With HSE06, we obtain for MgCdHg8S8Se2 [C2] (remark: doubtful: it includes the strain energy of another functional's geometry) a MgHg4S4Se–CdHg4S4Se mixing energy (Imm2 endmembers as reference) of 0.252 meV/atom.